Simulation summary

| compound | space group | system | theory | remark | result |
|---|---|---|---|---|---|
| rutile IrO₂ | - | Ga-for-Ir substitution, 25% Ga doping, +0.75% biaxial strain in the (001) plane | PBEsol | doubtful: the average over energy may be far from the value at the Fermi level itself, and can even change the other way | density of states within about 0.4 eV of the Fermi level 0.456 states/eV per atom |
| SnSiGe₂ | R3m | - | r2SCAN | - | density of states within about 0.4 eV of the Fermi level 0.056 states/eV per atom |
| L12 TaIr3 | Pm-3m | (111) surface, 4.5 Å film | MACE-MPA-0 (machine-learned potential) | - | surface energy 2.55 J/m² |
| HfZrN₂ | C2/m | (010)-oriented surface, d_slab = 8.0 Å | PBE | doubtful: it includes the strain energy of another functional's geometry | surface energy 2.77 J/m² |
| Li2MgSi | P-43m | Pt substituting for Li (site 1 of 3), 1 in 16 | WC | - | computed gap between filled and empty levels 0.000 eV |
| SnSSe | P21/m | sheet, 2 layers | PBE+D3(BJ) | - | electron affinity 5.24 eV |
| orthorhombic NiGe | Pnma | (010) surface, 6.9 Å film | r2SCAN | doubtful: it includes the strain energy of another functional's geometry | surface energy 1.61 J/m² |
| MoOSe | P2₁3 | (001)-oriented surface, d_slab = 11.1 Å | r2SCAN | doubtful: the cells may differ in a second way, such as a distortion that only some of them made, so their differences needn't come from the stated change | ionization energy 5.03 eV |